O atom in an interstitial position near the boundary between orthorhombic Hf0.5Zr0.5O2(100) and amorphous SiO2, 0.4 Å into the orthorhombic Hf0.5Zr0.5O2 from interface 2, bonded to 1 Hf + 1 Si + 1 Zr at charge +2, bonded to 1 Hf + 1 Si + 1 Zr at charge -2 by TASK (remark: one site in one model; its rebonding leaves an atom further out short of a bond; the defect moves or rebonds away from this site; its depth differs with its charge; the same calculation in HSE06 missed its lab check) -> thermodynamic transition level (+2/+1) with respect to the valence band maximum of orthorhombic Hf0.5Zr0.5O2 0.28 eV